Computed values

compound	symmetry	system	theory	remark	cell volume per atom [Å3/atom]
RuNi3Ge3Si	Pm, monoclinic	(001) plane strained biaxially by -1.2%	SevenNet-0 (machine-learned potential)	doubtful: it relaxed to a cell whose proportions differ from the given one's by over 8%	13.6